Simulation summary

crystal & case & method & remark & result \\
\hline
CH3* dissociation to CH2* + H* at the (0001) surface of ruthenium & - & rev-vdW-DF2 & this method missed its lab check & activation barrier from the adsorbed reactant 0.44 eV \\
α-cristobalite SiO2 (101) with silanol number α_OH = 4.9 nm⁻² (single silanols) & surface O atom (bonded to H and Si, and to Al of the adsorbate; donating an H bond to O; 0.1 Å below the adsorbate-free surface's top heavy atom) beside the adsorbed product of the step O-H* + AlCl3 → O-AlCl2* + HCl, θ = 0.61 nm⁻² & r2SCAN ΔSCF on r2SCAN+rVV10 geometries & its lab check passed, but had no case like this; the product may have lower forms & core-level O 1s binding energy (from the vacuum level of the adsorbate-free surface, calibrated to one measured line) 540.21 eV; core-level O 1s binding-energy shift (relative to the substrate's own line) 2.24 eV; initial-state part of the O 1s shift (relative to the substrate's own line) 1.97 eV; final-state (screening) part of the O 1s shift (relative to the substrate's own line) 0.27 eV \\